Calculated properties

Formula  Symmetry  Theory  ⟨q<sub>Bader</sub>⟩(Rb) [e]  ⟨q<sub>Bader</sub>⟩(Y) [e]  ⟨q<sub>Bader</sub>⟩(Cu) [e]  ⟨q<sub>Bader</sub>⟩(Te) [e]
rubidium yttrium copper telluride RbY<sub>2</sub>CuTe<sub>4</sub>  Cmcm, no. 63  r2SCAN+rVV10  0.78  1.86  0.19  -1.17